r2SCAN ΔSCF on r2SCAN+rVV10 geometries gives a surface Ru atom (bonded to H and 9 Ru; 0.1 Å below the adsorbate-free surface's top heavy atom) beside the adsorbed product of the step Ta(NMe2)5 → Ta(NMe2)4* + NMe2* on clean Ru(0001) surface (at a coverage of 0.99/nm²) (remark: its lab check passed, but had no case like this; the product may have lower forms) a BE(Ru 3d5/2) relative to the Fermi edge with single-line experimental calibration of 279.65 eV, a Ru 3d5/2 binding energy shift relative to the substrate peak of -0.34 eV, an initial-state Ru 3d5/2 chemical shift referenced to the substrate signal of -0.31 eV and a final-state contribution to the Ru 3d5/2 core-level shift relative to the substrate peak of -0.03 eV.